- CH3CH(CH3)NH2 adsorbed on Al-terminated NiAl(100): rev-vdW-DF2 shortest adsorbate-to-substrate N–Al bond distance 2.04 Å, length of the C–C bond in the adsorbed state 1.52 Å, C–N bond length in the adsorbate 1.51 Å